DFT results

At the r2SCAN+rVV10 level, the reaction Ti(NMe2)4 → C8H23N4Ti* + H* (by C-H scission; Ti(NMe2)4 = tetrakis(dimethylamido)titanium) at a full inhibitor layer of (dimethylamino)trimethylsilane (bound by SiMe3(NMe2) → SiC5H14N* + ½ H2; 1.9 per nm²), less one molecule per cell, on bare Ru(0001) (1.57 nm² cell) (remark: not checked against measurements; the inhibitors move aside, over an unknown barrier) shows a reaction energy (from the separated reactants to the adsorbed products) of -3.36 eV. According to rev-vdW-DF2, CH₂CHO(ads) → CHCHO(ads) + H(ads) on the Mo(321) surface (remark: not checked against measurements) has a reaction energy (each species adsorbed separately) of -0.45 eV.